SrCd₂Ge₂ (I4/mmm, no. 139) (r2SCAN-optimized geometry) was studied in LAK, where its mean Fermi velocity equals 6.33 ×10⁵ m/s.